First-principles data

| crystal | space group | system | functional | remark | result | experiment |
|---|---|---|---|---|---|---|
| rhombohedral AlBN₂ | R3m, No. 160 | at 3 GPa | PBEsol on HSE06 bands with spin–orbit coupling | - | direction-averaged μe at 300 K 271.8 cm² V⁻¹ s⁻¹; mobility of electrons within the basal plane at T = 300 K 237.2 cm² V⁻¹ s⁻¹; electron mobility μe in the c direction at 300 K 340.9 cm² V⁻¹ s⁻¹ | - |
| orthorhombic ordered Ga₀.₆₂₅Al₀.₃₇₅As | Amm2, No. 38 | - | HSE06 | - | atomic volume 22.9 A^3/atom | - |
| tetragonal ordered Mg₀.₅Cd₀.₅O | I4̄2d, No. 122 | - | LDA | - | computed smallest direct gap 1.196 eV | - |
| hexagonal Ti₂Se | P6₃/mmc, No. 194 | -3.6% biaxial strain in the (0001) plane | r²SCAN | - | lowest zone-center optical phonon frequency (negative if imaginary) 98.68 cm^-1 | - |
| orthorhombic Hf₅Mo | Cmmm, No. 65 | - | PET-MAD-S 1.6 (machine-learned potential) | - | formation energy -0.02 eV atom⁻¹ | - |
| tetragonal MgZnGeSe₄ | I4̄, No. 82 | - | PBEsol | - | electron effective mass m* 0.16 m₀ | - |
| Cd2Zn2STe2Se | Pm | - | Stillinger-Weber (force field) | - | atomic volume 27.3 A^3/atom | - |
| trigonal PdAu | P3̄m1, No. 164 | - | r²SCAN | - | atomic volume 16.3 A^3/atom | - |
| TiPt5 | Cmmm | on the lattice of TiRu5 | HSE06 | - | computed band-gap energy 0.00 eV | - |
| tetragonal Pb₃SnTi₂O₉ | P4mm, No. 99 | - | MACE-MPA-0 (machine-learned potential) | without LO-TO splitting | highest Γ-point phonon frequency 878 cm^-1 | - |
| orthorhombic Hf₂VIrO₈ | Cmm2, No. 35 | - | PBEsol | - | formation energy -2.57 eV atom⁻¹ | - |
| monoclinic Cu₂MgSiSeSTe₂ | Cm, No. 8 | - | MS2 | doubtful | hole effective mass (harmonic mean over directions) 0.499 m₀ | - |
| cubic PtRu₃ | Pm3̄m, No. 221 | - | AM05+SOC | - | formation energy 0.06 eV atom⁻¹ | - |
| monoclinic InS (indium(II) sulfide) | C2/m, No. 12 | - | DD-r2SCANH+SOC | - | computed smallest direct gap 1.949 eV | InS (β, orthorhombic): smallest direct gap 2.58 eV |
| monoclinic LiCd₂InTe₃Se | Cm, No. 8 | - | PBEsol | - | formation energy -0.53 eV atom⁻¹ | - |
| rhombohedral ordered Cd₀.₂₅Zn₀.₇₅Se | R3m, No. 160 | at 3 GPa | r²SCAN | - | atomic volume 23.1 A^3/atom | - |